We ran r2SCAN-D4//ωB97X-D3(BJ) on gas-phase ligand exchange between ZnCl2 and AlH3 to form ZnHCl and AlH2Cl (remark: not checked against measurements) and found that its reaction enthalpy at 298 K is -58.0 kJ/mol.